Q: What does r²SCAN give for a Zn atom (bonded to 4 O; 3.40 Å from the defect) at interstitial H (charge +1; as a hydroxyl; nearest metals Ga at 2.3 Å, Zn at 2.6 Å, In at 2.8 Å, In at 2.9 Å and In at 3.0 Å) in amorphous InGaZnO4 (remark: not checked against measurements; a learned potential made the glass; includes a lasting rearrangement of the glass; without the cell's charged background, about 0.2 eV higher per unit of positive charge; with the core hole its sign may differ)?
A: The Zn 1s binding energy shift without final-state effects, relative to the Zn average in the defect-free film is 0.05 eV and the initial-state ΔBE(Zn 1s) vs. the same atom without the defect is -0.18 eV.